DFT results

crystal & space group & theory & remark & energy of mixing from InAl3N2P2 and InAl3N2As2 in the Pm structure [meV/atom] \\
\hline
InAl3N2AsP & Pm & DFT-LDA & doubtful: it includes the strain energy of another functional's geometry & 1.443 \\